First-principles data

When a bilayer of GaSe-type GaInS2 (S-In-Ga-S from the bottom) on PtSe2 in AbC BaaB stacking (sites lettered from the bottom, anions in capitals, strained to a common lattice) is calculated with optB86b-vdW (remark: not checked against measurements), the electrostatic potential step Δφ across the slab (vacuum above minus below) is 340.8 mV, the interlayer shear mode of rigid layers is 15.2 cm-1 and the interlayer breathing mode frequency in the rigid-layer approximation is 26.8 cm-1.

We ran rev-vdW-DF2 on SnSSe stacked AbC AcB on a ZrSe2 layer, its S side down and Se side up (S-Sn-Se) (sites lettered from the bottom, anions in capitals, strained to a common lattice) (remark: not checked against measurements; rough, as the gap is nearly or fully closed) and found that its electrostatic potential step Δφ across the slab (vacuum above minus below) is 329.0 mV, its interlayer shear mode of rigid layers is 17.0 cm-1 and its interlayer breathing mode frequency in the rigid-layer approximation is 32.0 cm-1.

We ran HSE06-D3(BJ) on r2SCAN+rVV10 geometries on a bilayer of ZrSSe (S-Zr-Se from the bottom) on PtSe2 in AbC AbC stacking (sites lettered from the bottom, anions in capitals, strained to a common lattice) (remark: not checked against measurements) and found that its electrostatic potential step Δφ across the slab (vacuum above minus below) is 23.6 mV.

We ran optB86b-vdW on a bilayer of HfSSe (S-Hf-Se from the bottom) on HfS2 in AbC CbA stacking (sites lettered from the bottom, anions in capitals, strained to a common lattice) (remark: not checked against measurements) and found that its electrostatic potential step Δφ across the slab (vacuum above minus below) is 1.2 mV.

When a bilayer of WSiGeN4 (N-Si-N-W-N-Ge-N from the bottom) in AbBcBbA CaAbAaC stacking (sites lettered from the bottom, anions in capitals) is calculated with HSE06-D3(BJ) on r2SCAN+rVV10 geometries (remark: not checked against measurements), the electrostatic potential step Δφ across the slab (vacuum above minus below) is -1155.3 mV.

We ran rev-vdW-DF2 on an antiparallel bilayer of GaSe-type AlSe on PtSe2 midway between AbC AccA and AbC BaaB stacking (sites lettered from the bottom, anions in capitals, strained to a common lattice) (remark: not checked against measurements) and found that its electrostatic potential step Δφ across the slab (vacuum above minus below) is 206.3 mV.

When an antiparallel bilayer of CdI2-type ZnBr2 on SnSe2 in AbC CbA stacking (sites lettered from the bottom, anions in capitals, strained to a common lattice) is calculated with rev-vdW-DF2 (remark: not checked against measurements), the electrostatic potential step Δφ across the slab (vacuum above minus below) is 60.0 mV.

We ran rev-vdW-DF2 on an antiparallel bilayer of H-WTe2 on SnS2 in AbC AcA stacking (sites lettered from the bottom, anions in capitals, strained to a common lattice) (remark: not checked against measurements; rough, as the gap is nearly or fully closed) and found that its electrostatic potential step Δφ across the slab (vacuum above minus below) is 344.4 mV, its interlayer shear mode of rigid layers is 19.9 cm-1 and its interlayer breathing mode frequency in the rigid-layer approximation is 30.1 cm-1.